Computed values

We ran r2SCAN-D4//ωB97X-D3(BJ) on the gas-phase ion-pair formation e⁻ + GeMe2(NH2)2 → GeMe(NH2)2⁺ + CH3⁻ + e⁻ (remark: not checked against measurements) and found that its 0 K thermochemical threshold energy is 9.13 eV.

When gas-phase negative ion formation via e⁻ + SiFClBrI → SiClBrI + F⁻ is calculated with PBE0-D3(BJ)//ωB97X-D3(BJ) (remark: not checked against measurements), the 0 K thermochemical threshold energy is 2.88 eV.

When the gas-phase ion-pair formation e⁻ + SiMe(NC4H8) → SiMe⁻ + NC4H8⁺ (rearranged) + e⁻ (ligand: pyrrolidino) is calculated with r2SCAN-D4//ωB97X-D3(BJ) (remark: not checked against measurements), the 0 K thermochemical threshold energy is 8.14 eV.

When the gas-phase dissociative ionization e⁻ + RhCp(thf) → RhCp + THF⁺ + 2 e⁻ (thf: tetrahydrofuran) is calculated with B2GP-PLYP-D3(BJ)//ωB97X-D3(BJ) (remark: not checked against measurements), the 0 K thermochemical threshold energy is 10.17 eV.

We ran CCSD(T)//ωB97X-D3(BJ) on gas-phase negative ion formation via e⁻ + MoOF3 → MoOF2 + F⁻ (remark: not checked against measurements; some of this molecule's thresholds have a large triples correction) and found that its 0 K thermochemical threshold energy is 1.26 eV.

When the gas-phase dissociative ionization e⁻ + SiMeBr3 → SiBr3⁺ + CH3 + 2 e⁻ is calculated with PBE0-D3(BJ)//ωB97X-D3(BJ) (remark: not checked against measurements), the 0 K thermochemical threshold energy is 11.37 eV.

When the gas-phase dissociative electron attachment e⁻ + TiCpF3 → TiCpF2 + F⁻ is calculated with ωB97M-V//ωB97X-D3(BJ) (remark: not checked against measurements), the 0 K thermochemical threshold energy is 1.83 eV.

We ran B2GP-PLYP-D3(BJ)//ωB97X-D3(BJ) on the gas-phase ion-pair formation e⁻ + TaEtCl → TaEt⁺ (rearranged) + Cl⁻ + e⁻ (remark: not checked against measurements; a ground state's spin is unsure) and found that its 0 K thermochemical threshold energy is 8.30 eV.

We ran CCSD(T)//ωB97X-D3(BJ) on the polar dissociation of an isolated AlClBr molecule to AlCl⁺ and Br⁻ by electron impact (remark: not checked against measurements) and found that its 0 K thermochemical threshold energy is 8.26 eV.

We ran r2SCAN-D4//ωB97X-D3(BJ) on e + WFCl5 → F + WCl5+ + 2e (dissociative ionization, gas phase) (remark: not checked against measurements) and found that its 0 K thermochemical threshold energy is 12.48 eV.

When the gas-phase dissociative electron attachment e⁻ + TiO → Ti + O⁻ is calculated with B2GP-PLYP-D3(BJ)//ωB97X-D3(BJ) (remark: not checked against measurements; a ground state's spin is unsure), the 0 K thermochemical threshold energy is 5.48 eV.

When dissociative ionization of gaseous HfF3 into HfF2 + F⁺ + 2 e⁻ by electron impact is calculated with CCSD(T)//ωB97X-D3(BJ) (remark: not checked against measurements; the spin-orbit correction may lower a closed shell slightly too much), the 0 K thermochemical threshold energy is 23.87 eV.